Computed values

According to r²SCAN, orthorhombic Hf2AlN3 (Immm) (remark: without LO-TO splitting) has a highest Γ-point phonon frequency of 664 cm⁻¹.